Simulation summary

Task: estimate the LAK + Landauer transport result for Mg substituting for Ni at the Σ3 (111)[1-10] symmetric tilt grain boundary in CsCl-type NiAl (segregant areal density 7.04 nm^-2) (remark: the same calculation in r2SCAN missed its lab check on pure metals' clean boundaries; the solute changed the boundary's structure; may not be converged).
Answer: excess specific resistance relative to the clean boundary 1.18 fΩ m², specific resistance 1.90 fΩ m², average reflection probability R 67.1 % and specific Landauer conductance (per unit area) 0.3542 ×10¹⁵ S/m²

Q: What does PBEsol + spin-orbit coupling + Landauer transport give for the fcc Ir Σ9 (114)[1-10] symmetrical tilt grain boundary containing F (dopant on Ir site, 3.19 dopant atoms/nm²) (remark: the same calculation in r2SCAN missed its lab check on pure metals' clean boundaries; a lower structure may exist; may not be converged)?
A: The excess specific resistance relative to the clean boundary is 0.158 fΩ m², the specific resistance is 0.742 fΩ m², the average reflection probability R is 59.1 % and the specific Landauer conductance (per unit area) is 0.7966 ×10¹⁵ S/m².

Task: estimate the r2SCAN + Landauer transport result for manganese at the Σ27 (115)[1-10] symmetric tilt grain boundary in fcc Cu (dopant on Cu site, 1.0 dopant atoms/nm²) (remark: this method missed its lab check on pure metals' clean boundaries; may depend on the cell's size; what a magnetic solute adds depends strongly on the functional; may not be converged; the boundary changed form in its last relaxation).
Answer: excess specific resistance relative to the clean boundary 0.023 fΩ m², specific resistance 0.145 fΩ m², average reflection probability R 14.0 % and specific Landauer conductance (per unit area) 0.9710 ×10¹⁵ S/m²